Calculated properties

compound, space group, functional, remark, "energy of mixing ΔE_mix (reference states: ZnSnO3 and ZnSiO3, both in space group C2/m) [meV/atom]"
ordered ZnSn0.5Si0.5O3, "Cm, #8", PBE+rVV10L, doubtful: it includes the strain energy of another functional's geometry, 67.75